First-principles data

r²SCAN predicts that Ag4TeO5 (I4) has a lattice constant a of 7.249 Å, a lattice constant c of 5.226 Å, a density of 7.729 g/cm³ and a mean distance to the nearest neighbour of 2.099 Å.
r2SCAN+rVV10 predicts that SrGe2Br6 (C2/m) has an electron effective mass of 0.62 electron masses.